Compound & Space group & Case & Functional & Result \\
\hline
FeIr2Pt & #119 & (100) face, film thickness 5.7 Å & PBEsol & mean density of states in a window of roughly ±0.2 eV centred on E_F 1.368 states/eV per atom; spin polarization near E_F -6.44 %; maximum atom-resolved spin moment 3.076 Bohr magnetons \\
ScBi2S4Br & C2/m & - & HSE06 & length of lattice vector a 12.70 angstrom; b-axis length 3.829 angstrom; c lattice constant 9.651 angstrom \\
Ti4Pt3NiGe4 & P-4m2 & - & PBEsol & ΔE_f -0.84 eV/atom \\
HgAl2Se2 & #12 & - & PBEsol & calculated band gap 1.10 eV \\
Zr2TiSn & #123 & neutral vacancy on the Ti sublattice, supercell size: 32 atoms, reference: pure elements & PBEsol & defect formation energy 1.47 eV \\
Sr2NiSi3 & #25 & substitutional Co impurity at the Ni site, substitution level 1/4 & r²SCAN+rVV10 & mean density of states in a window of roughly ±0.4 eV centred on E_F 0.415 states/eV per atom \\
Sc2VPt9 & #123 & - & r²SCAN & mean density of states in a window of roughly ±0.4 eV centred on E_F 0.595 states/eV per atom; spin polarization near E_F 22.09 % \\
Ba3SrPd2Ag6Ga8 & #42 & - & PET-MAD-S 1.6 (machine-learned potential) & arithmetic mean of the Voigt and Reuss shear moduli 20.76 GPa; modulus of elasticity (Hill average) 55.61 GPa; highest zone-center phonon frequency of the computed cell 190.8 cm^-1; enthalpy of mixing ΔH_mix from the P-4m2 end members Ba2PdAg3Ga4 and Sr2PdAg3Ga4 0.896 meV atom⁻¹; Poisson's ratio (Voigt–Reuss–Hill average) 0.339; polycrystalline longitudinal elastic wave velocity v_l 3.474 km s⁻¹ \\